First-principles data

When gaseous CrCp (name: (cyclopentadienyl)chromium) is calculated with G0W0@ωB97X-D3(BJ)//ωB97X-D3(BJ) (remark: not checked against measurements), the BE of occupied level 7 (levels counted from the highest, degeneracies grouped) is 12.6 eV, the BE of occupied level 8 (levels counted from the highest, degeneracies grouped) is 13.2 eV, the BE of occupied level 9 (levels counted from the highest, degeneracies grouped) is 17.0 eV, the BE of occupied level 10 (levels counted from the highest, degeneracies grouped) is 17.4 eV, the BE of occupied level 11 (levels counted from the highest, degeneracies grouped) is 21.8 eV and the BE of occupied level 12 (levels counted from the highest, degeneracies grouped) is 26.2 eV.